Calculated properties

Within HSE06 + SOC, holes in SrGa4O7 (C2/c) is found to have a S at carrier concentration 1e+18 cm⁻³ and T = 600 K of 723 μV/K, a S at carrier concentration 1e+19 cm⁻³ and T = 600 K of 524 μV/K, a S at carrier concentration 1e+20 cm⁻³ and T = 600 K of 324 μV/K and a S at carrier concentration 1e+21 cm⁻³ and T = 600 K of 114 μV/K.
Within r2SCAN, ScZrBi (P4/nmm, no. 129) is found to have a temperature coefficient of resistance (TCR) at 300 K of 0.36 % per K, a 77 K resistivity of 9.1 μΩ·cm, a ρ_wire (8 nm, 300 K, best of three axes) of 53 μΩ·cm, a 300 K current-weighted mean free path of conduction electrons of 3.5 nm, a transport relaxation time τ_tr (Drude model, 300 K) of 8.8 fs and an electron thermal conductivity k_e at 300 K (WF law) of 14 W/(m K).